Simulation summary

monoclinic LaKGeS$_{4}$ (P2$_{1}$) | r2SCAN+rVV10 | ω$_{max}$ 441 cm-1 | highest zone-centre LO frequency 441 cm-1 | first moment of the normalized phonon density of states 189 cm-1 | Debye temperature Θ$_{D}$ based on the mean phonon frequency ⟨ω⟩ 363 K | largest gap in the vibrational density of states (VDOS) 85 cm-1 | zero-point vibrational energy 35.2 meV/atom
monoclinic VCa$_{2}$N$_{3}$ (C2/c) | r2SCAN | ω$_{max}$ 965 cm-1 | highest zone-centre LO frequency 965 cm-1 | first moment of the normalized phonon density of states 370 cm-1 | Debye temperature Θ$_{D}$ based on the mean phonon frequency ⟨ω⟩ 710 K | largest gap in the vibrational density of states (VDOS) 92 cm-1 | zero-point vibrational energy 68.8 meV/atom
ThCr2Si2-type Ir$_{2}$YSi$_{2}$ | r2SCAN | ω$_{max}$ 487 cm-1 | first moment of the normalized phonon density of states 228 cm-1 | Debye temperature Θ$_{D}$ based on the mean phonon frequency ⟨ω⟩ 438 K | largest gap in the vibrational density of states (VDOS) 146 cm-1 | zero-point vibrational energy 42.4 meV/atom | heat capacity per unit mass at constant volume and 298 K 0.209 J/g·K
tetragonal InAsS$_{4}$ (I$\bar{4}$) | r2SCAN+rVV10 | ω$_{max}$ 431 cm-1 | highest zone-centre LO frequency 427 cm-1 | first moment of the normalized phonon density of states 215 cm-1 | Debye temperature Θ$_{D}$ based on the mean phonon frequency ⟨ω⟩ 413 K | largest gap in the vibrational density of states (VDOS) 74 cm-1 | zero-point vibrational energy 40.0 meV/atom
monoclinic Cr$_{2}$MnSe$_{4}$ (C2/m) | r2SCAN | ω$_{max}$ 286 cm-1 | highest zone-centre LO frequency 283 cm-1 | first moment of the normalized phonon density of states 168 cm-1 | Debye temperature Θ$_{D}$ based on the mean phonon frequency ⟨ω⟩ 323 K | largest gap in the vibrational density of states (VDOS) 9 cm-1 | zero-point vibrational energy 31.3 meV/atom
Ca2HfSnO6 (P21/c) | r2SCAN | ω$_{max}$ 766 cm-1 | first moment of the normalized phonon density of states 332 cm-1 | Debye temperature Θ$_{D}$ based on the mean phonon frequency ⟨ω⟩ 636 K | largest gap in the vibrational density of states (VDOS) 92 cm-1 | zero-point vibrational energy 61.7 meV/atom | heat capacity per unit mass at constant volume and 298 K 0.417 J/g·K
orthorhombic Ir$_{3}$Ba$_{4}$O$_{10}$ (Cmce) | r2SCAN (remark: may be too low, without LO-TO splitting) | ω$_{max}$ 723 cm-1
Mg2HgCdS4 (I-42m) | r2SCAN | ω$_{max}$ 385 cm-1 | highest zone-centre LO frequency 385 cm-1 | first moment of the normalized phonon density of states 204 cm-1 | Debye temperature Θ$_{D}$ based on the mean phonon frequency ⟨ω⟩ 391 K | largest gap in the vibrational density of states (VDOS) 24 cm-1 | zero-point vibrational energy 37.9 meV/atom
rhombohedral V$_{2}$CrGaO$_{6}$ (R3) | r2SCAN+U | ω$_{max}$ 694 cm-1 | highest zone-centre LO frequency 683 cm-1 | first moment of the normalized phonon density of states 386 cm-1 | Debye temperature Θ$_{D}$ based on the mean phonon frequency ⟨ω⟩ 741 K | largest gap in the vibrational density of states (VDOS) 0 cm-1 | zero-point vibrational energy 71.8 meV/atom
MgNb2S4 (Pnnm) | r2SCAN | ω$_{max}$ 437 cm-1 | highest zone-centre LO frequency 437 cm-1 | first moment of the normalized phonon density of states 269 cm-1 | Debye temperature Θ$_{D}$ based on the mean phonon frequency ⟨ω⟩ 515 K | largest gap in the vibrational density of states (VDOS) 0 cm-1 | zero-point vibrational energy 49.9 meV/atom
rhombohedral TaZrC$_{2}$ (R$\bar{3}$m) | r2SCAN | ω$_{max}$ 697 cm-1 | first moment of the normalized phonon density of states 375 cm-1 | Debye temperature Θ$_{D}$ based on the mean phonon frequency ⟨ω⟩ 719 K | largest gap in the vibrational density of states (VDOS) 205 cm-1 | zero-point vibrational energy 69.7 meV/atom | heat capacity per unit mass at constant volume and 298 K 0.250 J/g·K
Cu3InO6 (Cmmm) | r2SCAN (remark: may be too low, without LO-TO splitting) | ω$_{max}$ 726 cm-1